Calculated properties

Crystal, Space group, Case, Functional, E_vac − EF [eV]
TiO2, -, "(110) film, about 10 Å thick, with S for the outermost O", r²SCAN, 6.04
tetragonal Nb2VCN2, I4/mmm, "(001) face, 6.7 Å film", r²SCAN, 2.93
hexagonal AlB2, P6/mmm, "(10-11) face, 12.2 Å film", r²SCAN, 4.51
orthorhombic Ni2CuAl3, Cmmm, "(010) face, 18.4 Å film", GGA-PBE, 4.62
Co, -, "film, in (110) orientation,, about 9 Å thick, with Ir for the outermost Co", GGA-PBEsol, 5.25
Fe2Co, -, "(010) film, about 8 Å thick ({110} on the underlying cubic axes)", DFT-LDA, 5.21
rhombohedral Sc2Ni2SnTe, R3m, "(11-20) face, 6.4 Å film", DFT-LDA, 4.06
B2 MgLi, Pm-3m, "(110) face, 19.4 Å film", GGA-PBEsol, 3.71
ZrVP, Pnma, "(001) surface, 15.6 Å film", DFT-LDA, 3.58
hexagonal ZrTi2, P6/mmm, "(10-10) face, 12.1 Å film", GGA-PBE, 3.54
orthorhombic CaGa, Cmcm, "(100) face, 5.9 Å film", PW91, 2.12
FeB-type HfSi, Pnma, "(100) face, 13.7 Å film", DFT-LDA, 2.65
trigonal FeCoNi, P3m1, "(11-20) face, 6.0 Å film", GGA-PBE, 4.82
tetragonal AuCuBi, P4/nmm, "(100) face, 6.3 Å film", GGA-PBE, 4.39
orthorhombic CoWP, Pnma, "(001) face, 13.5 Å film", r²SCAN+SOC, 4.37
rhombohedral AuInSn, R-3m, "(10-11) face, 8.0 Å film", GGA-PBE, 4.04